Computed values

r2SCAN meta-GGA gives a Ga–N defect pair (Ga_Si–N_O) in alpha-quartz SiO2 (defect charge -1, C1 point symmetry) a bond length N-Si (at the defect) of 1.689 Å and a net spin moment of 1 μB.
r2SCAN ΔSCF predicts that C on N's site next to a vacancy of N in β-Si3N4 [P63/m] (charge 0, on the N site with 3 Si at 1.73 Å and the N site with 3 Si at 1.73 to 1.74 Å, atom: N with 3 Si at 1.70 to 1.75 Å, 2.9 Å from the defect) (remark: such values missed their lab check) has a core-level N 1s binding-energy shift (relative to the same site in the perfect crystal) of 0.23 eV, a core-level N 1s binding-energy shift (relative to the mean over N's sites in the perfect crystal) of 0.33 eV, an initial-state part of the N 1s shift (relative to the same site in the perfect crystal) of 0.33 eV and a final-state (screening) part of the N 1s shift (relative to the same site in the perfect crystal) of -0.10 eV.
harmonic free energies on optB88-vdW//rev-vdW-DF2 gives I adatom layer on HfN(100) terminated by both Hf and N atoms (in-plane cell area 1.03 nm²) (remark: not checked against measurements; rough, and ignores reactions; a lower bound, as no denser layer was counted) an equilibrium coverage (200 °C, under 10 Pa of I2) of 7.8 per nm², an equilibrium coverage (300 °C, under 10 Pa of I2) of 7.8 per nm² and an equilibrium coverage (400 °C, under 10 Pa of I2) of 7.8 per nm².
ωB97M-V//ωB97X-D3(BJ) gives the gas-phase dissociation NHtBu⁺ (rearranged) → (CH3)2CNH⁺ + CH3 (parent molecule: tert-butylaminyl radical) (remark: not checked against measurements) a dissociation energy at 0 K of 4.70 eV.
r2SCAN-D4//ωB97X-D3(BJ) gives the gas-phase ion-pair formation e⁻ + BH2(SMe) → BH2⁺ + SMe⁻ + e⁻ (remark: not checked against measurements) a thermochemical threshold energy at 0 K of 11.47 eV.
PBEsol on r2SCAN geometries predicts that Cu incorporated on the Si sublattice (Cu_Si) in NiSi [#62] (remark: not checked against measurements) has a solution energy (against bulk Cu and bulk Si) of 1.28 eV.
B3LYP-D4/C-PCM predicts that the first transition state in the aqueous cleavage of the Si-N bond of Si(NHSiH3)(OSiH3)(OH)-NHSiH3 (a cluster model of silicon oxynitride) by OH⁻ (3 further explicit waters, etchant at 1 mol/L, associative path; at this point: Si-O forms) has a Si-N distance (bond to the leaving group) of 1.715 Å, a magnitude of the imaginary frequency of 135 cm-1, a Si-O distance (forming bond) of 2.629 Å and an angle between the forming bond and the bond to the leaving group of 80 degrees.
rev-vdW-DF2 gives the reaction SiH4* → SiH3* + H* on Mo(110) precovered with 2.9 (CH3)3CN per nm² (1.75 nm² cell) (remark: this method missed its lab check on clean surfaces' barriers; the clean surface's cell may differ in width; the clean surface's value is doubtful) an energy of the transition state less that on the clean surface, both relative to the gas of 0.33 eV.
RPBE//r2SCAN+rVV10 predicts that the reaction Hf(MeCp)2Me(OMe) → Hf(MeCp)2(OMe)* + Me* (Hf(MeCp)2Me(OMe) = methoxo(methyl)bis(methylcyclopentadienyl)hafnium) on clean (100) surface of TiN (A = 1.16 nm² per cell) (remark: r2SCAN+rVV10 missed its lab check on barriers; a higher saddle may lie on the way; crowded by its periodic images) has an activation barrier (from the adsorbed state) of 1.51 eV and a transition-state energy (relative to the separated reactants) of 2.54 eV.
HSE06 (relaxed in HSE06) gives a-In-Ga-O (In:Ga = 2:1) containing an H_i defect (180-atom model no. 1) (remark: a learned potential made the glass; not checked against measurements; the RPA puts such levels lower in energy) a transition level below conduction band (+1/-1, between each charge's most stable site, counting only the hydride at -1) of -1.18 eV and a transition level below conduction band (+1/-1, between each charge's most stable site) of -0.74 eV.
PBE0-D3(BJ) on r2SCAN+rVV10 geometries gives the reaction Si-O + HF → Si-F + H-O of one molecule with one Si-O bond in organosilicate glass (SiCOH) with CH2 as a quarter of its bridges (modelled as Si32C16O48H32) (at one 1.63 Å bond picked as typical, with the attacked Si bonded to 4 O, and the leaving O to 2 Si at an angle of 144° to the bond) (remark: barely checked against measurements; the glass is a bond-switching model; probably about 0.2 eV too low, to judge by coupled cluster on molecules; the highest of 2 saddles) a transition-state energy (relative to the free gas and the empty glass) of 1.18 eV and an activation barrier (from the molecule's lowest state beside the bond) of 1.63 eV.
rev-vdW-DF2//r2SCAN+rVV10 predicts that SiH2I2 adsorbed on Si(100) (2×1) reconstructed surface with every dimer atom capped by one H (A = 1.18 nm² per cell) (remark: not checked against measurements) has a molecular adsorption energy (negative if bound) of -0.38 eV.
DD-r2SCAN + one-dimensional multiphonon theory with HSE06 coupling predicts that C incorporated on the O sublattice (C_O) in β-Ga2O3 [#12] (at the O site with 3 Ga neighbors (average distance 1.87 Å), spin moment 0 μB in the +2 charge state and 1 μB in the +1 charge state, with the +2 charge state in a metastable structure) (remark: one charge is never the lowest (negative U); a lower electronic state was found; the host also self-traps holes; the repulsion is overstated; such values missed their lab check badly, and real capture can be far faster) has a direct multiphonon capture cross-section at 300 K (hole capture at charge +1) of 7.8e-21 cm².
transition-state theory on optB88-vdW//r2SCAN+rVV10 predicts that the reaction MoO2Cl2 → MoO2Cl* + Cl* at a full inhibitor layer of (dimethylamino)trimethylsilane (bound by SiMe3(NMe2) + H* → SiC3H9* + C2H7N; 3.4 per nm²), less one molecule per cell, on amorphous InGaZnO4 surface with an OH density of 6.9 nm⁻² (1.16 nm² slab cell, gas phase at 10 Pa) (remark: not checked against measurements; one patch of a glass that a learned potential made; the slab has a lower form; with estimated vibrations) has a log10 of the forward rate per site in s⁻¹, ignoring the reverse reaction (400 °C) of 4.2.
rev-vdW-DF2 gives SiHCl3(a) → SiCl3(a) + H(a) on the Ru(0001) facet (remark: not checked against measurements) a reaction energy (each species adsorbed separately) of -2.09 eV.
r2SCAN meta-GGA predicts that a C interstitial defect (C_i) in CuAl2 [#140] (θ phase, 96-atom host supercell) (remark: not checked against measurements) has a site preference energy (by which it's more stable than C off-centre on a vacant Al site, in the Al-rich limit) of 1.33 eV and a site preference energy (by which it's more stable than C off-centre on a vacant Cu site, in the Al-rich limit) of 1.42 eV.